Relaxed structures from a DFT study of interstitial O near the interface of amorphous HfO2 on amorphous In2O3

They can include metastable forms and reference structures, such as a clean host or a free molecule. Learned potentials proposed many of the starting structures, and made any amorphous part.

A periodic cell (Hf40In52O159), relaxed in r2SCAN:
251
Lattice="11 0 0 0 11 0 0 0 26.2338" pbc="T T T"
Hf 7.72 8.139 0.195
Hf 5.555 5.503 0.276
O 9.525 7.178 0.277
O 5.828 9.494 0.26
O 10.94 4.581 0.38
In 1.779 5.678 0.532
O 3.858 6.456 0.509
O 1.031 0.859 0.571
In 9.819 0.24 0.663
O 7.705 0.893 0.761
O 2.676 3.685 0.984
O 2.757 9.695 1.117
In 4.286 8.309 1.349
In 5.691 0.375 1.386
In 0.71 2.923 1.399
O 3.745 1.298 1.59
O 6.454 7.202 1.581
O 8.653 9.383 1.632
O 9.857 2.014 1.922
In 10.726 8.341 1.86
In 7.877 2.9 2.024
O 1.494 7.229 2.037
O 5.561 4.636 2.066
In 2.081 0.18 2.443
O 6.063 2.046 2.644
In 4.169 3.108 2.665
O 0.927 4.737 2.868
O 0.179 10.185 3.037
O 8.157 4.733 3.142
O 5.581 10.219 3.227
O 1.3 1.972 3.298
In 7.475 9.299 3.293
In 6.303 6.069 3.426
O 4.279 7.5 3.36
In 10.101 5.393 3.575
In 2.352 6.464 3.732
O 9.997 7.494 3.691
In 10.229 1.519 3.97
O 8.194 2.054 4.095
O 3.466 4.565 4.113
O 7.104 7.679 4.423
O 2.643 10.615 4.502
In 6.291 1.006 4.6
O 4.298 2.069 4.64
In 1.559 3.63 4.616
In 4.216 9.098 4.8
O 10.38 3.506 4.87
O 7.878 10.498 4.934
In 0.752 9.629 5.011
O 2.22 8.089 5.188
In 8.106 3.78 5.315
O 6.305 5.136 5.387
O 1.259 5.638 5.491
In 8.877 7.615 5.56
O 10.683 0.517 5.712
O 9.169 5.593 5.656
In 4.736 3.778 5.809
In 3.177 0.928 6.136
O 5.061 10.745 6.113
O 6.643 2.504 6.225
O 1.806 2.615 6.416
O 10.32 8.926 6.438
O 4.567 7.991 6.615
In 8.959 10.598 6.68
In 10.746 4.904 6.843
In 2.587 6.786 6.895
O 7.561 7.972 7.137
O 4.093 5.274 7.168
In 5.941 6.415 7.209
O 4.176 2.408 7.472
In 0.301 1.676 7.562
O 1.858 10.971 7.62
O 9.779 3.206 7.662
In 5.669 9.473 7.827
In 6.013 1.539 7.971
O 1.478 5.072 8.088
O 7.381 10.886 8.078
O 10.088 0.178 8.415
O 1.534 7.76 8.382
In 2.922 3.699 8.537
O 9.807 6.053 8.477
O 7.177 5.245 8.63
In 0.409 9.462 8.552
O 4.695 0.04 9.013
In 8.18 7.315 9.06
O 5.926 7.809 9.058
O 1.495 2.223 9.373
In 9.007 4.061 9.448
In 2.691 0.425 9.617
In 0.618 6.252 9.555
O 9.64 8.854 9.617
O 6.444 2.411 9.777
O 4.023 4.508 10.03
In 8.613 10.961 10.019
In 6.048 4.457 10.26
O 1.401 10.008 10.411
O 9.354 2.007 10.604
O 10.731 4.611 10.556
O 6.652 10.12 10.856
In 5.516 0.917 11.007
In 5.658 8.162 11.114
In 0.367 2.717 11.17
O 3.567 7.543 11.152
O 7.949 7.469 11.154
O 7.93 4.418 11.322
O 3.524 1.209 11.392
O 0.63 7.101 11.432
O 5.771 6.097 11.605
In 9.796 8.287 11.733
In 3.691 5.554 11.879
In 2.029 8.675 11.891
O 2.028 4.225 11.995
O 9.099 10.299 11.986
O 6.885 1.231 12.492
In 8.329 2.712 12.488
O 5.244 4.04 12.658
In 7.615 6.058 12.712
O 0.863 1.434 12.827
In 0.228 5.401 12.774
O 10.278 3.594 13.017
In 2.819 2.353 13.089
O 5.862 8.712 13.179
In 7.24 10.285 13.185
O 9.542 6.801 13.321
O 0.263 9.015 13.26
O 4.79 2.895 13.464
In 10.367 10.882 13.514
O 3.173 8.993 13.595
O 9.217 1.532 14.078
O 3.962 5.967 14.1
O 7.339 3.581 14.329
O 1.631 3.735 14.469
O 6.628 6.165 14.536
O 0.795 6.331 14.617
O 8.842 9.356 14.607
O 3.553 0.992 14.65
Hf 0.092 2.551 14.715
Hf 4.615 8.036 14.719
Hf 5.466 4.34 14.813
In 2.248 10.37 14.84
O 6.88 0.312 15.143
Hf 10.485 7.922 15.067
O 0.481 0.45 15.247
Hf 2.429 5.444 15.5
Hf 7.933 2.163 15.677
O 1.224 8.716 15.703
O 9.704 3.563 15.759
O 6.284 8.46 15.833
O 3.669 3.871 15.984
O 3.899 9.68 16.085
Hf 4.918 0.607 16.162
O 9.236 6.482 16.221
O 5.927 2.542 16.324
O 3.411 7.114 16.303
Hf 7.196 6.82 16.456
Hf 8.075 10.014 16.468
O 9.133 0.763 16.629
O 0.882 2.364 16.716
O 5.795 5.314 16.687
O 10.044 9.283 16.879
Hf 9.401 4.699 17.335
O 1.735 5.022 17.36
Hf 2.333 8.462 17.363
Hf 0.09 0.676 17.453
O 6.257 10.689 17.48
O 3.667 1.131 17.632
Hf 2.596 3.083 17.632
O 8.062 3.182 17.564
O 7.852 8.323 17.785
O 1.561 10.343 17.857
Hf 6.26 3.938 18.018
O 0.702 7.442 18.131
O 7.671 5.596 18.262
O 4.42 3.395 18.574
O 10.623 4.424 18.823
Hf 9.947 8.574 18.797
O 8.503 10.33 18.833
O 1.505 1.585 19.024
O 10.075 1.534 19.062
Hf 6.583 9.648 19.117
O 3.194 8.979 19.203
Hf 2.94 0.104 19.363
Hf 1.234 5.784 19.359
O 5.85 7.805 19.386
O 2.141 3.841 19.624
O 3.186 6.198 19.579
O 9.101 7.138 19.901
O 4.974 10.689 19.911
Hf 0.256 2.879 20.138
O 6.156 4.435 20.096
Hf 7.17 6.371 20.207
O 10.549 9.86 20.221
Hf 8.943 0.568 20.431
Hf 4.099 3.639 20.527
Hf 4.045 7.616 20.515
O 7.216 1.769 20.599
O 0.55 7.368 20.652
O 3.688 1.67 20.797
O 7.189 10.22 21.062
O 0.313 4.87 21.2
O 1.967 10.699 21.228
O 8.443 5.105 21.307
O 9.589 2.456 21.362
Hf 5.626 0.75 21.525
O 5.502 6.6 21.523
Hf 0.873 9.054 21.713
Hf 7.468 3.456 21.835
Hf 9.933 6.491 21.827
O 1.099 2.42 22.003
O 3.207 4.697 21.988
O 7.813 7.58 21.973
O 2.817 8.012 22.061
O 5.388 2.827 22.159
O 9.35 0.08 22.372
O 10.034 8.489 22.624
O 4.279 10.897 22.736
Hf 2.487 1.025 22.815
Hf 8.058 9.525 22.871
Hf 1.337 4.41 23.021
O 6.487 4.744 23.222
O 0.654 6.424 23.225
Hf 10.246 1.743 23.293
Hf 6.526 6.769 23.368
O 6.807 0.291 23.533
O 8.234 2.762 23.533
Hf 4.464 4.367 23.609
O 6.175 8.798 23.65
O 0.832 0.56 23.844
O 2.998 2.799 23.808
O 1.177 9.008 23.808
O 9.204 6.26 23.883
O 10.774 3.611 24.006
O 4.602 6.396 24.01
Hf 2.649 7.284 24.019
O 2.508 5.207 24.514
Hf 5.047 10.286 24.538
Hf 10.481 7.847 24.67
O 8.597 8.991 24.782
O 3.152 0.41 24.867
O 3.537 8.89 24.939
O 9.364 1.089 25.035
Hf 7.436 1.736 25.098
In 9.375 4.69 25.264
O 6.932 6.533 25.407
O 4.963 3.863 25.515
Hf 1.772 10.085 25.532
O 5.479 1.127 25.575
O 1.279 7.366 25.601
In 3.517 2.239 25.866
O 7.821 3.588 26.181
O 10.876 9.506 26.225

A periodic cell (Hf40In52O159), relaxed in r2SCAN:
251
Lattice="11 0 0 0 11 0 0 0 26.2338" pbc="T T T"
O 10.888 9.496 0.013
Hf 7.718 8.15 0.211
O 5.847 9.481 0.247
Hf 5.554 5.507 0.319
O 9.527 7.158 0.267
O 10.987 4.583 0.405
O 3.873 6.481 0.532
In 9.84 0.238 0.628
O 1.07 0.84 0.566
In 1.796 5.713 0.595
O 7.735 0.876 0.742
O 2.718 3.692 0.99
O 2.8 9.682 1.116
In 5.73 0.356 1.382
In 0.762 2.92 1.412
In 4.335 8.311 1.435
O 3.78 1.283 1.586
O 6.486 7.214 1.647
O 8.665 9.346 1.665
O 9.906 1.994 1.881
In 10.712 8.336 1.905
In 7.928 2.871 2.037
O 5.563 4.627 2.096
O 1.497 7.263 2.093
In 2.123 0.157 2.447
O 6.093 2.033 2.632
In 4.179 3.081 2.69
O 1.005 4.764 2.888
O 8.236 4.722 3.043
O 0.19 10.199 3.07
O 5.616 10.159 3.199
O 1.372 1.959 3.287
In 7.48 9.17 3.327
O 4.25 7.492 3.405
In 6.475 5.943 3.456
In 10.142 5.342 3.616
O 10.004 7.461 3.741
In 2.348 6.442 3.794
In 10.284 1.418 3.901
O 8.242 1.979 4.076
O 3.486 4.512 4.173
O 7.143 7.576 4.505
O 2.674 10.55 4.485
In 6.329 0.939 4.553
O 4.334 1.996 4.633
O 10.415 3.415 4.74
In 1.556 3.611 4.661
In 4.224 9.034 4.859
O 7.884 10.422 4.93
In 0.786 9.591 5.043
O 2.225 8.043 5.285
O 6.398 5.005 5.416
In 8.285 3.574 5.486
O 1.243 5.587 5.561
O 10.704 0.469 5.687
O 9.216 5.483 5.672
In 8.937 7.513 5.658
In 4.785 3.705 5.808
In 3.192 0.867 6.108
O 5.093 10.674 6.137
O 6.675 2.378 6.203
O 1.819 2.558 6.441
O 10.349 8.889 6.465
O 4.602 7.896 6.645
In 8.984 10.554 6.652
In 10.73 4.927 7.029
In 2.595 6.719 6.993
O 4.144 5.177 7.226
In 5.991 6.31 7.167
O 7.558 7.872 7.19
O 9.602 3.081 7.399
In 0.315 1.579 7.527
O 4.197 2.318 7.456
O 1.875 10.873 7.553
In 5.992 1.347 7.856
In 5.742 9.306 7.858
O 1.541 5.016 8.134
O 7.407 10.763 8.063
O 10.05 6.469 8.295
O 10.124 0.087 8.393
In 2.939 3.594 8.515
O 7.235 5.118 8.618
O 1.667 7.68 8.572
In 0.336 9.241 8.575
O 4.722 10.919 8.978
In 8.235 7.143 9.097
O 5.929 7.62 9.107
In 8.644 3.472 9.313
O 1.51 2.128 9.362
In 2.67 0.284 9.525
O 6.594 2.365 9.597
In 0.656 6.059 9.717
O 9.532 8.838 9.69
O 10.415 4.328 9.904
In 8.636 10.797 9.996
O 3.995 4.189 10.171
In 5.997 4.439 10.239
O 1.329 9.982 10.409
O 9.297 1.809 10.614
In 5.632 0.783 10.846
O 6.699 9.976 10.81
In 0.306 2.872 11.056
O 7.889 7.279 11.198
O 3.541 7.534 11.184
In 5.678 8.013 11.154
O 3.637 0.979 11.285
O 7.817 4.271 11.308
O 1.58 4.786 11.466
O 0.438 7.178 11.451
O 5.655 5.908 11.732
In 3.541 5.539 11.822
In 9.66 8.255 11.816
In 1.957 8.649 11.882
O 9.049 10.274 12.052
O 6.8 1.159 12.481
In 8.289 2.615 12.452
O 0.905 1.571 12.724
O 10.224 3.673 12.846
In 7.622 5.847 12.77
In 2.964 1.95 12.939
O 5.304 3.361 12.948
In 0.196 5.517 12.968
O 3.893 3.777 13.105
O 5.83 8.698 13.173
In 7.21 10.25 13.232
O 0.222 9.041 13.319
O 9.466 6.792 13.419
In 10.403 10.938 13.454
O 3.128 9.043 13.578
O 9.271 1.594 14.041
O 3.959 6.096 14.139
O 7.367 3.646 14.265
O 1.495 4.043 14.259
O 3.668 0.978 14.59
Hf 0.13 2.672 14.607
O 6.59 6.134 14.556
O 8.796 9.389 14.649
O 0.777 6.496 14.742
Hf 4.574 8.077 14.711
Hf 5.372 4.354 14.773
In 2.257 10.389 14.876
Hf 10.453 8.04 15.142
O 6.908 0.379 15.152
O 0.537 0.551 15.151
Hf 2.419 5.538 15.514
Hf 7.951 2.241 15.629
O 9.735 3.646 15.697
O 6.24 8.49 15.83
O 1.209 8.825 15.77
O 3.594 3.888 15.917
O 3.896 9.754 16.105
Hf 4.949 0.629 16.198
O 5.907 2.626 16.236
O 9.207 6.544 16.251
O 3.378 7.196 16.34
Hf 7.154 6.86 16.454
Hf 8.086 10.095 16.492
O 9.166 0.842 16.596
O 0.936 2.453 16.597
O 5.738 5.354 16.693
O 10.037 9.348 16.892
Hf 9.403 4.759 17.304
Hf 0.12 0.789 17.407
O 1.747 5.084 17.374
Hf 2.306 8.517 17.416
O 8.057 3.241 17.496
O 6.271 10.755 17.493
O 3.677 1.187 17.62
Hf 2.587 3.155 17.642
O 7.832 8.382 17.778
O 1.538 10.423 17.882
Hf 6.255 3.995 17.999
O 0.672 7.5 18.151
O 7.655 5.634 18.254
O 4.414 3.457 18.556
O 10.621 4.466 18.799
Hf 9.927 8.629 18.814
O 8.5 10.39 18.815
O 10.102 1.567 19.045
O 1.516 1.693 18.954
Hf 6.586 9.685 19.128
O 3.189 9.059 19.225
Hf 2.942 0.171 19.372
Hf 1.219 5.84 19.381
O 5.845 7.85 19.387
O 2.147 3.911 19.64
O 3.159 6.297 19.566
O 9.085 7.186 19.901
O 4.981 10.738 19.908
Hf 0.257 2.938 20.138
O 6.15 4.47 20.086
Hf 7.16 6.405 20.215
O 10.516 9.899 20.252
Hf 8.96 0.602 20.428
Hf 4.107 3.674 20.527
Hf 4.044 7.677 20.531
O 7.222 1.796 20.593
O 0.534 7.418 20.674
O 3.68 1.711 20.787
O 7.203 10.239 21.057
O 0.302 4.914 21.194
O 1.945 10.755 21.211
O 9.598 2.49 21.344
O 8.443 5.136 21.295
Hf 5.641 0.778 21.539
O 5.499 6.646 21.522
Hf 0.866 9.102 21.738
Hf 7.467 3.486 21.83
Hf 9.917 6.532 21.843
O 1.106 2.47 21.996
O 3.213 4.727 21.984
O 7.819 7.597 21.986
O 2.804 8.059 22.066
O 5.39 2.851 22.151
O 9.343 0.119 22.373
O 10.029 8.525 22.645
O 4.273 10.922 22.727
Hf 2.488 1.061 22.821
Hf 8.062 9.556 22.882
Hf 1.333 4.444 23.029
O 6.482 4.774 23.208
O 0.646 6.449 23.234
Hf 10.247 1.782 23.286
Hf 6.526 6.792 23.385
O 6.8 0.315 23.511
O 8.226 2.766 23.51
Hf 4.459 4.399 23.617
O 6.178 8.824 23.638
O 0.829 0.59 23.82
O 3.009 2.822 23.814
O 1.172 9.031 23.827
O 9.196 6.283 23.893
O 10.766 3.651 24.008
O 4.597 6.43 23.997
Hf 2.647 7.306 24.026
O 2.519 5.228 24.508
Hf 5.047 10.3 24.534
Hf 10.486 7.869 24.69
O 8.595 9.015 24.8
O 3.154 0.428 24.865
O 3.543 8.914 24.917
O 9.374 1.11 25.017
Hf 7.449 1.766 25.101
In 9.405 4.747 25.32
O 6.908 6.551 25.432
O 4.987 3.888 25.516
O 5.498 1.133 25.574
O 1.292 7.374 25.616
Hf 1.798 10.088 25.561
In 3.55 2.246 25.873
O 7.856 3.586 26.18

A periodic cell (Hf40In52O159, charge +1, net moment 1 μB), relaxed in r2SCAN:
251
Lattice="11 0 0 0 11 0 0 0 26.2338" pbc="T T T"
Hf 7.723 8.143 0.199
Hf 5.557 5.503 0.276
O 9.527 7.184 0.282
O 5.828 9.499 0.261
O 10.942 4.582 0.382
In 1.78 5.68 0.532
O 3.86 6.455 0.505
O 1.032 0.862 0.572
In 9.819 0.244 0.664
O 7.705 0.897 0.761
O 2.677 3.688 0.986
O 2.755 9.699 1.118
In 4.282 8.31 1.342
In 5.69 0.379 1.385
In 0.711 2.924 1.399
O 3.745 1.301 1.589
O 6.453 7.208 1.581
O 8.654 9.387 1.637
O 9.86 2.017 1.923
In 10.728 8.345 1.86
In 7.878 2.9 2.021
O 1.496 7.231 2.036
O 5.561 4.638 2.066
In 2.081 0.184 2.444
O 6.061 2.051 2.644
In 4.167 3.111 2.664
O 0.925 4.741 2.874
O 0.178 10.19 3.039
O 8.155 4.734 3.146
O 5.578 10.226 3.235
O 1.3 1.974 3.303
In 7.469 9.302 3.293
In 6.292 6.079 3.42
O 4.279 7.502 3.359
In 10.1 5.398 3.574
In 2.349 6.466 3.732
O 10.008 7.5 3.699
In 10.23 1.521 3.969
O 8.195 2.05 4.092
O 3.464 4.568 4.118
O 7.103 7.68 4.425
O 2.64 10.616 4.506
In 6.289 1.011 4.594
O 4.293 2.071 4.642
In 1.558 3.632 4.618
In 4.212 9.104 4.794
O 10.378 3.508 4.885
O 7.869 10.497 4.94
In 0.748 9.624 5.008
O 2.219 8.089 5.191
In 8.098 3.788 5.294
O 6.294 5.143 5.379
O 1.259 5.638 5.5
In 8.879 7.62 5.557
O 10.681 0.519 5.715
O 9.161 5.597 5.663
In 4.729 3.781 5.808
In 3.172 0.932 6.133
O 5.06 10.756 6.127
O 6.641 2.515 6.218
O 1.808 2.626 6.429
O 10.318 8.928 6.448
O 4.564 7.997 6.613
In 8.955 10.602 6.676
In 10.738 4.894 6.839
In 2.58 6.785 6.896
O 7.555 7.98 7.134
O 4.094 5.276 7.182
In 5.944 6.427 7.167
O 4.175 2.406 7.477
In 0.297 1.673 7.557
O 1.856 10.975 7.623
O 9.783 3.202 7.686
In 5.665 9.473 7.82
In 6.016 1.537 7.952
O 1.463 5.073 8.099
O 7.38 10.885 8.088
O 10.087 0.172 8.418
O 1.527 7.758 8.388
In 2.906 3.695 8.521
O 9.79 6.046 8.488
In 0.405 9.46 8.546
O 7.174 5.257 8.607
O 4.691 0.036 9.025
In 8.171 7.322 9.053
O 5.929 7.817 9.068
O 1.482 2.222 9.38
In 8.993 4.066 9.451
In 2.678 0.427 9.613
In 0.597 6.256 9.553
O 9.631 8.849 9.636
O 6.428 2.426 9.764
In 8.622 10.942 10.01
O 4 4.476 10.051
In 6.029 4.489 10.192
O 1.386 10.016 10.412
O 9.324 1.996 10.618
O 10.711 4.612 10.576
O 6.665 10.137 10.885
In 5.507 0.907 10.96
O 3.561 7.571 11.127
In 5.666 8.151 11.117
In 0.344 2.705 11.161
O 7.915 7.446 11.158
O 7.878 4.403 11.329
O 3.521 1.219 11.392
O 0.626 7.095 11.436
O 5.72 6.053 11.633
In 9.769 8.279 11.744
In 3.626 5.598 11.833
In 2.012 8.685 11.89
O 2.035 4.212 12.01
O 9.075 10.305 12.002
O 6.772 1.28 12.545
In 8.323 2.698 12.485
O 5.25 3.95 12.718
In 7.592 6.046 12.732
O 0.839 1.417 12.812
In 0.197 5.399 12.765
O 10.274 3.582 13.019
In 2.786 2.312 13.076
O 5.878 8.696 13.174
In 7.221 10.303 13.19
O 9.518 6.79 13.322
O 0.249 8.998 13.257
O 4.858 2.87 13.438
In 10.357 10.865 13.528
O 3.179 8.978 13.588
O 9.2 1.524 14.069
O 3.976 5.902 14.066
O 7.33 3.596 14.328
O 1.653 3.686 14.464
O 3.569 0.998 14.623
O 6.6 6.177 14.567
O 0.787 6.308 14.611
O 8.851 9.354 14.617
Hf 0.086 2.537 14.716
Hf 4.636 8.032 14.718
In 2.262 10.365 14.837
Hf 5.489 4.367 14.909
O 6.888 0.314 15.144
Hf 10.487 7.922 15.077
O 0.492 0.444 15.238
Hf 2.426 5.425 15.477
Hf 7.943 2.168 15.683
O 9.701 3.565 15.748
O 1.234 8.709 15.692
O 6.293 8.469 15.838
O 3.695 3.857 15.947
O 3.921 9.683 16.065
Hf 4.929 0.599 16.17
O 9.232 6.483 16.221
O 5.942 2.555 16.327
O 3.415 7.104 16.259
Hf 7.207 6.836 16.493
Hf 8.09 10.019 16.477
O 9.147 0.771 16.619
O 0.879 2.359 16.712
O 5.808 5.314 16.733
O 10.058 9.285 16.885
Hf 9.411 4.698 17.335
O 1.766 5.007 17.342
Hf 2.338 8.447 17.358
Hf 0.1 0.668 17.459
O 6.268 10.7 17.483
O 3.676 1.131 17.625
Hf 2.594 3.066 17.648
O 8.081 3.175 17.573
O 7.865 8.329 17.787
O 1.578 10.333 17.845
Hf 6.29 3.929 18.065
O 0.712 7.429 18.112
O 7.692 5.591 18.279
O 4.427 3.407 18.564
O 10.642 4.425 18.808
Hf 9.969 8.575 18.812
O 8.513 10.336 18.827
O 1.521 1.586 19.008
O 10.09 1.532 19.061
Hf 6.592 9.651 19.123
O 3.209 8.977 19.183
Hf 2.951 0.094 19.369
Hf 1.244 5.784 19.36
O 5.861 7.805 19.375
O 2.149 3.838 19.618
O 3.19 6.209 19.563
O 9.096 7.158 19.91
O 4.981 10.681 19.917
Hf 0.262 2.88 20.14
O 6.16 4.436 20.111
Hf 7.175 6.381 20.228
O 10.563 9.873 20.22
Hf 8.947 0.574 20.431
Hf 4.106 3.632 20.528
Hf 4.051 7.62 20.511
O 7.218 1.776 20.591
O 0.545 7.38 20.629
O 3.697 1.666 20.788
O 7.201 10.221 21.059
O 0.323 4.874 21.187
O 1.976 10.697 21.22
O 8.456 5.104 21.304
O 9.595 2.459 21.359
Hf 5.636 0.749 21.535
O 5.503 6.614 21.521
Hf 0.881 9.055 21.717
Hf 7.476 3.459 21.84
Hf 9.939 6.493 21.831
O 1.108 2.421 21.995
O 3.216 4.698 21.978
O 7.816 7.575 21.983
O 2.817 8.015 22.051
O 5.393 2.824 22.161
O 9.352 0.084 22.37
O 10.038 8.492 22.621
O 4.279 10.898 22.735
Hf 2.491 1.028 22.816
Hf 8.063 9.53 22.875
Hf 1.344 4.412 23.017
O 6.489 4.753 23.212
O 0.669 6.43 23.205
Hf 10.249 1.744 23.296
Hf 6.52 6.778 23.378
O 6.807 0.3 23.522
O 8.241 2.769 23.537
Hf 4.467 4.369 23.607
O 6.176 8.807 23.648
O 0.835 0.561 23.839
O 3 2.802 23.803
O 1.182 9.011 23.808
O 9.223 6.261 23.887
O 10.783 3.613 24
O 4.601 6.401 24.006
Hf 2.649 7.287 24.016
O 2.512 5.208 24.507
Hf 5.046 10.289 24.54
Hf 10.483 7.853 24.673
O 8.598 8.993 24.782
O 3.153 0.416 24.866
O 3.537 8.893 24.94
O 9.364 1.089 25.034
Hf 7.436 1.741 25.101
In 9.381 4.687 25.264
O 6.935 6.536 25.409
O 4.967 3.865 25.511
Hf 1.773 10.091 25.534
O 5.481 1.129 25.572
O 1.278 7.361 25.596
In 3.519 2.244 25.865
O 7.822 3.591 26.181
O 10.878 9.509 26.224

A periodic cell (Hf40In52O159, charge +1, net moment 1 μB), relaxed in r2SCAN:
251
Lattice="11 0 0 0 11 0 0 0 26.2338" pbc="T T T"
O 10.889 9.498 0.012
Hf 7.724 8.149 0.207
Hf 5.58 5.49 0.322
O 9.53 7.16 0.266
O 5.846 9.474 0.25
O 10.986 4.59 0.421
O 3.893 6.461 0.524
In 9.837 0.239 0.618
O 1.073 0.837 0.565
In 1.807 5.709 0.57
O 7.733 0.883 0.738
O 2.721 3.69 0.991
O 2.795 9.677 1.115
In 5.729 0.35 1.377
In 0.768 2.916 1.406
In 4.327 8.3 1.404
O 3.781 1.278 1.584
O 6.514 7.198 1.649
O 8.67 9.355 1.663
O 9.912 1.995 1.87
In 10.719 8.336 1.898
In 7.929 2.855 2.031
O 5.57 4.615 2.101
O 1.498 7.251 2.083
In 2.125 0.152 2.444
O 6.093 2.026 2.63
In 4.18 3.072 2.691
O 1.012 4.761 2.907
O 8.224 4.677 3.121
O 0.195 10.194 3.084
O 5.623 10.155 3.203
O 1.377 1.955 3.286
In 7.482 9.156 3.317
O 4.258 7.474 3.381
In 6.452 5.943 3.457
In 10.146 5.34 3.609
O 9.983 7.455 3.724
In 2.353 6.431 3.781
In 10.296 1.401 3.885
O 8.253 1.931 4.059
O 3.494 4.501 4.183
In 6.339 0.924 4.534
O 7.117 7.575 4.51
O 2.686 10.541 4.483
O 4.347 1.977 4.637
O 10.412 3.403 4.741
In 1.557 3.603 4.666
In 4.231 9.018 4.826
O 7.863 10.376 4.963
In 0.798 9.594 5.058
O 2.234 8.035 5.274
In 8.288 3.586 5.418
O 6.397 4.989 5.415
O 1.261 5.582 5.577
In 8.92 7.52 5.634
O 10.692 0.464 5.685
O 9.229 5.494 5.686
In 4.789 3.684 5.806
In 3.197 0.85 6.106
O 5.105 10.652 6.132
O 6.709 2.368 6.186
O 1.844 2.545 6.436
O 10.339 8.88 6.473
O 4.613 7.842 6.612
In 8.977 10.557 6.661
In 10.746 4.965 7.035
In 2.621 6.706 6.982
In 6.017 6.268 7.156
O 7.555 7.83 7.195
O 4.171 5.144 7.262
O 9.646 3.11 7.423
In 0.303 1.589 7.495
O 4.221 2.285 7.459
O 1.829 10.848 7.52
In 6.017 1.313 7.809
In 5.733 9.263 7.79
O 1.571 5.004 8.144
O 7.387 10.712 8.111
O 10.102 0.106 8.397
O 10.071 6.479 8.358
In 2.976 3.58 8.522
O 7.248 5.094 8.633
O 1.691 7.687 8.558
In 0.287 9.194 8.55
O 4.624 10.826 8.902
In 8.231 7.152 9.118
O 5.946 7.658 9.132
O 1.504 2.127 9.327
In 8.731 3.508 9.322
In 2.556 0.242 9.5
O 6.594 2.239 9.617
In 0.735 6.063 9.728
O 9.496 8.874 9.707
O 10.479 4.353 9.984
In 8.629 10.846 10.015
O 4.027 4.032 10.24
In 6.022 4.341 10.22
O 1.254 9.926 10.415
In 5.418 0.667 10.675
O 9.332 1.834 10.656
O 6.656 10.083 11.017
In 0.453 2.908 11.066
O 3.535 7.399 11.245
O 7.878 7.37 11.219
In 5.622 7.949 11.163
O 3.484 0.917 11.283
O 7.87 4.311 11.271
O 0.466 7.172 11.448
O 1.677 4.765 11.514
O 5.716 5.833 11.712
In 9.706 8.287 11.812
In 1.998 8.622 11.869
In 3.648 5.392 11.978
O 9.025 10.313 12.097
O 5.912 1.967 12.34
In 8.518 2.788 12.469
O 6.995 1.242 12.651
O 1.016 1.63 12.742
In 7.641 5.922 12.744
O 10.349 3.726 12.873
In 3.126 2.118 12.952
In 0.273 5.568 12.971
O 4.351 3.715 13.188
O 5.821 8.543 13.187
In 10.536 0.034 13.313
O 0.217 9.077 13.298
In 7.234 10.037 13.29
O 9.511 6.802 13.394
O 3.141 9.082 13.553
O 9.345 1.613 14.019
O 7.228 3.494 14.151
O 4 6.094 14.19
O 1.584 4.035 14.272
O 3.713 0.987 14.571
Hf 0.196 2.688 14.64
O 6.74 6.011 14.597
O 8.741 9.251 14.696
Hf 5.403 4.333 14.829
O 0.816 6.508 14.755
Hf 4.506 8.093 14.763
In 2.271 10.437 14.845
O 6.923 0.338 15.079
O 0.549 0.571 15.135
Hf 10.471 8.05 15.154
Hf 7.976 2.229 15.607
O 9.709 3.658 15.645
Hf 2.442 5.524 15.55
O 1.225 8.863 15.748
O 6.189 8.436 15.829
O 3.614 3.881 15.965
O 3.879 9.77 16.105
Hf 4.94 0.639 16.207
O 5.928 2.609 16.236
O 9.257 6.555 16.272
O 3.36 7.205 16.364
Hf 7.175 6.851 16.453
Hf 8.104 10.09 16.495
O 9.159 0.847 16.576
O 0.918 2.466 16.622
O 5.721 5.367 16.717
O 10.067 9.398 16.902
Hf 9.421 4.76 17.292
Hf 0.11 0.778 17.416
O 1.737 5.077 17.385
Hf 2.286 8.541 17.423
O 8.06 3.249 17.46
O 6.289 10.753 17.458
O 3.664 1.188 17.611
Hf 2.593 3.149 17.671
O 7.849 8.389 17.756
O 1.532 10.431 17.903
Hf 6.268 3.999 18.016
O 0.669 7.506 18.14
O 7.674 5.631 18.246
O 4.431 3.437 18.569
O 10.62 4.467 18.8
Hf 9.934 8.635 18.819
O 8.497 10.398 18.812
O 10.098 1.571 19.038
O 1.515 1.694 18.964
Hf 6.584 9.697 19.122
O 3.2 9.07 19.22
Hf 2.941 0.175 19.389
Hf 1.219 5.843 19.384
O 5.857 7.861 19.381
O 2.153 3.914 19.648
O 3.157 6.303 19.56
O 9.078 7.202 19.901
O 4.992 10.766 19.887
Hf 0.255 2.941 20.142
O 6.158 4.48 20.085
Hf 7.165 6.415 20.218
O 10.514 9.908 20.252
Hf 8.958 0.607 20.43
Hf 4.115 3.676 20.538
Hf 4.047 7.68 20.524
O 7.224 1.806 20.591
O 0.527 7.426 20.661
O 3.676 1.715 20.798
O 7.203 10.243 21.052
O 0.305 4.917 21.192
O 1.944 10.758 21.212
O 9.599 2.492 21.343
O 8.449 5.141 21.291
Hf 5.645 0.785 21.54
O 5.501 6.653 21.512
Hf 0.866 9.105 21.737
Hf 7.473 3.494 21.832
Hf 9.919 6.536 21.844
O 1.105 2.473 21.998
O 3.216 4.733 21.986
O 7.82 7.597 21.99
O 5.395 2.856 22.15
O 2.803 8.065 22.054
O 9.342 0.125 22.373
O 10.03 8.528 22.642
O 4.274 10.92 22.72
Hf 2.489 1.065 22.823
Hf 8.065 9.559 22.881
Hf 1.336 4.447 23.029
O 6.481 4.782 23.203
O 0.658 6.457 23.223
Hf 10.25 1.786 23.287
Hf 6.516 6.801 23.382
O 6.8 0.326 23.505
O 8.231 2.782 23.515
Hf 4.46 4.404 23.621
O 6.18 8.833 23.634
O 0.829 0.594 23.822
O 3.011 2.826 23.814
O 1.175 9.037 23.822
O 9.213 6.284 23.895
O 10.774 3.654 24.015
O 4.589 6.436 23.98
Hf 2.646 7.311 24.015
O 2.517 5.231 24.514
Hf 5.045 10.303 24.528
Hf 10.489 7.871 24.687
O 8.598 9.018 24.798
O 3.155 0.429 24.86
O 3.545 8.913 24.918
O 9.369 1.117 25.015
Hf 7.445 1.773 25.096
In 9.411 4.748 25.323
O 6.907 6.558 25.424
O 4.994 3.882 25.514
O 5.497 1.13 25.572
O 1.296 7.38 25.611
Hf 1.797 10.09 25.557
In 3.552 2.245 25.872
O 7.848 3.603 26.189
